Computed values

intermetallic In5Ga6Sn in C2/m, #12 was studied in DFT (r2SCAN), where its R(450 nm) equals 90 %, its R(550 nm) equals 89 %, its R(633 nm) equals 89 % and its R(650 nm) equals 88 %.

the ytterbium platinum germanide Yb2PtGe6 in Amm2, #38 was studied in DFT (r2SCAN), where its Ge 4s orbital occupancy per atom equals 1.3, its barycentre of the filled part of the Ge 4s band referenced to the Fermi energy equals -8.55 eV, its Ge 4p orbital occupancy per atom equals 2.6 and its barycentre of the filled part of the Ge 4p band referenced to the Fermi energy equals -3.32 eV.